DFT results

interface of Ga0.125Al0.875P with GaAs on a (001) GaAs substrate by HSE06+SOC => conduction band lineup (second layer measured from the first layer) 0.268 eV, valence band lineup (first layer measured from the second layer) -0.824 eV, calculated band gap E_g of the first layer 1.860 eV, calculated band gap E_g of the second layer 1.304 eV
Mo/O-terminated diamond(110) interface by DFT-r2SCAN => interfacial energy per unit area (γ_int) -0.90 J/m2
TaC(100)/Ba2ZrS4(001) contact by r²SCAN+rVV10 with HSE06 band edges (remark: this method failed a lab check: a barrier's change between two metals on one substrate) => Schottky barrier height for electrons -0.17 eV, Schottky barrier height for holes 1.53 eV
Si3Ge(112) [diamond structure (110)]/ZnSiAs2(110) by r²SCAN+rVV10 with dielectric-dependent hybrid r²SCAN band edges (remark: not checked against measurements) => valence band lineup (film measured from the substrate) 0.37 eV, conduction band lineup (film measured from the substrate) -0.60 eV
SrCuAs(0001)/WSe2(0001) by r²SCAN+rVV10 with HSE06 band edges => valence band lineup (film measured from the substrate) 1.39 eV, conduction band lineup (film measured from the substrate) 0.50 eV
Sr3Sn2O7(100)/SiGe(110) by r²SCAN+rVV10 => ideal work of separation 0.89 J/m2, minimum interfacial distance 1.61 Å, interfacial dipole shift -3.03 eV
RhTe2/single-layer TiS3 by r²SCAN+rVV10 => rigid work of separation 0.354 J/m2, equilibrium interlayer distance d_eq 3.242 Å, contact work function 5.169 eV, sheet-induced vacuum level shift 0.033 eV
interface of Ga0.125In0.875As with GaAs0.5625P0.0625Sb0.375 on a (001) InP substrate by HSE06+SOC => conduction band lineup (second layer measured from the first layer) 0.535 eV, valence band lineup (first layer measured from the second layer) -0.239 eV, calculated band gap E_g of the first layer 0.369 eV, calculated band gap E_g of the second layer 0.665 eV
Cd/GaN(10-10) interface by DFT-r2SCAN => interfacial energy per unit area (γ_int) 1.31 J/m2
BeS(111)B/BAs(111)A, fit 2 by r²SCAN+rVV10 (remark: not checked against measurements) => valence band lineup (film measured from the substrate) -2.81 eV, conduction band lineup (film measured from the substrate) -0.55 eV
Ta5B6(010)/ZrTe3(001) by r²SCAN+rVV10 => minimum interfacial distance 2.27 Å
a-Al0.8B0.2O1.5 on an AlGaAs2 substrate by r²SCAN with hybrid band edges (remark: a learned potential made the glass; this method failed its lab check) => conduction band offset (insulator relative to the semiconductor) 1.812 eV, valence band offset (hole barrier) 4.135 eV
S_P at the In0.5Al0.5P/In0.5Ga0.5P(001) interface, 1.55·10¹⁴ at./cm² by DFT-r2SCAN => segregation energy from bulk In0.5Ga0.5P 0.01 eV, segregation energy from bulk In0.5Al0.5P 0.00 eV, ΔE for solute transfer (bulk In0.5Ga0.5P → bulk In0.5Al0.5P) 0.01 eV
Ti5Si3(10-10)/CdAs2O6(10-10) by r²SCAN+rVV10 => minimum interfacial distance 1.95 Å, interfacial dipole shift -2.23 eV
HfSi/Si(100) interface, with Se segregation by r²SCAN with HSE06 band edges (remark: this method failed its lab check) => Schottky barrier height for electrons 0.40 eV, Schottky barrier height for holes 0.72 eV
BaSnO3(110)/AlGaAs2(100) [zincblende (110)] by r²SCAN+rVV10 with HSE06 band edges => valence band lineup (film measured from the substrate) -3.28 eV, conduction band lineup (film measured from the substrate) -2.44 eV
Pnma Sb2S3(100) on Pm-3m ScF3(100) by r²SCAN+rVV10 with HSE06 band edges => valence band lineup (film measured from the substrate) 5.17 eV, conduction band lineup (film measured from the substrate) -1.84 eV
In2Si2O7(110)/hexagonal BN(0001) by r²SCAN+rVV10 => ideal work of separation 0.33 J/m2, minimum interfacial distance 2.95 Å, interfacial dipole shift 0.26 eV
InBi/ZnO(000-1) interface by DFT-r2SCAN => interfacial energy per unit area (γ_int) 0.74 J/m2
ZrW2(111)/LaPd3(111) by r²SCAN+rVV10 => ideal work of separation 4.34 J/m2, minimum interfacial distance 2.78 Å, contact potential 1.65 eV
Fd-3m HfW2(100) on I4/mcm Fe2B(001) by r²SCAN+rVV10 => ideal work of separation 5.27 J/m2, minimum interfacial distance 2.26 Å, contact potential -1.40 eV
Mg0.375Zn0.625O/ZnO on In0.0625Ga0.9375N(0001) by HSE06+SOC => conduction band lineup (second layer measured from the first layer) -0.518 eV, calculated band gap E_g of the first layer 3.339 eV, calculated band gap E_g of the second layer 2.467 eV
SnSe(010) [Cmcm]/InN(11-20) by r²SCAN+rVV10 with HSE06 band edges => valence band lineup (film measured from the substrate) 1.19 eV, conduction band lineup (film measured from the substrate) 1.00 eV
Ba3P2O8(0001)/Ba3V2O8(0001) by r²SCAN+rVV10 => ideal work of separation 1.29 J/m2, minimum interfacial distance 2.81 Å, interfacial dipole shift 0.00 eV